Simulation summary

When TmCaCsCl6 in P312, no. 149 is calculated with r²SCAN+rVV10, the 5p orbital population per Cs atom (occupied states) is 6.0, the occupied Cs 5p band center relative to the valence band maximum is -5.37 eV, the 5d orbital population per Tm atom (occupied states) is 1.7, the 3p orbital population per Cl atom (occupied states) is 5.6 and the occupied Cl 3p band center relative to the valence band maximum is -0.81 eV. When AuSrBaP in F-43m, no. 216 is calculated with r²SCAN+rVV10, the C11 is 98.6 GPa, the C12 is 21.5 GPa and the C44 is 19.8 GPa. We ran DFT-r2SCAN on YPdGe3 in P2/m and found that its ħω_p is 3.90 eV, its square root of the mean-square Fermi velocity is 6.60 ×10⁵ m/s, its ρ_0λ product is 23.0 ×10⁻¹⁶ Ω m², its lowest Drude plasma frequency is 2.27 eV, its ħω_p (max) is 4.71 eV and its resistivity–mean free path product along the best axis is 16.5 ×10⁻¹⁶ Ω m². We ran r²SCAN shifted to the HSE06 gap on ordered LiHg0.5Cd0.5F3 in Cm, no. 8 and found that its refractive index at 589 nm for light polarized along b is 1.63, its RI at 589 nm (almost normal to the bc plane) is 1.65 and its RI at 589 nm (9° from the c axis) is 1.68. We ran r²SCAN+rVV10 on CaSn3Te4 in Cmmm and found that its B/G is 1.66, its longitudinal wave velocity is 3.73 km/s, its transverse elastic wave velocity v_t is 2.16 km/s, its v_m is 2.39 km/s, its T_Debye is 224 K and its lower limit of lattice thermal conductivity is 0.44 W/m·K. When Ac2SrK3O6 in C2/m, no. 12 is calculated with DFT-r2SCAN, the ρλ product along the least favorable axis is 278 ×10⁻¹⁶ Ω m² and the spin polarization of the current is -100 %. We ran r²SCAN+rVV10 on C4H7ONICl in P-1 and found that its C44 is 6.2 GPa, its C55 is 8.7 GPa, its C66 is 10.5 GPa, its C14 is 2.4 GPa, its C15 is -4.9 GPa and its C16 is -6.0 GPa. We ran DFT-r2SCAN on ZrSc3Ge2C2 in P3m1, no. 156 and found that its ε″ (interband, 3 eV) is 10 and its ε″ (interband, 5 eV) is 7.9. When Zr3PbO4F6 in Fm-3m, no. 225 is calculated with r²SCAN shifted to the HSE06 gap + spin-orbit coupling, the lowest photon energy with direct absorption coefficient α_dir ≥ 10 μm⁻¹ is 5.09 eV, the α_dir(589 nm) is 0.00 per μm and the photovoltaic efficiency limit of a 0.5 μm film from direct optical transitions is 0.0 %. We ran DFT-r2SCAN on Li2Cd3Se4O12 in P-1, no. 2 and found that its E_hull is 1 meV atom⁻¹, its cohesive energy of the solid is 3.69 eV per atom and its density ρ is 4.60 g/cm3. We ran DFT-r2SCAN on Ga8PdLa2 in P4/mmm, no. 123 and found that its 400–700 nm absorption cross section per volume of a sphere in water in the small-particle limit is 14 μm²/μm³ and its 700–1350 nm absorption cross section per volume of a sphere in water in the small-particle limit is 3.6 μm²/μm³. We ran DFT-r2SCAN on NiVP in Pnma, no. 62 and found that its vanadium 3d density of states at the Fermi energy per eV per vanadium atom is 0.96, its nickel 3d density of states at the Fermi energy per eV per nickel atom is 0.37 and its phosphorus 3p density of states at the Fermi energy per eV per phosphorus atom is 0.099. When Pt4BaSi12 in Im-3, no. 204 is calculated with DFT-r2SCAN, the average Bader charge of Ba is 1.24 e, the average Bader charge of Pt is -1.62 e and the average Bader charge of Si is 0.44 e. When Al4CoLa in Pmma, no. 51 is calculated with DFT-r2SCAN, the enthalpy of formation is -0.50 eV per atom. When Eu3YP4O16 in Cm, no. 8 is calculated with DFT-r2SCAN, the bulk modulus K is 132 GPa. We ran DFT-r2SCAN on Ag2CdZn3Ga2S8 in P1 and found that its bulk modulus K is 70 GPa.